Calculated properties

When HfTiZn2 in P4/mmm is calculated with PBEsol+DMFT, the maximum PM-phase persistent d-shell moment is 0.424 Bohr magnetons, the max. d-shell μ_inst is 1.748 Bohr magnetons and the quasiparticle mass enhancement is 1.277.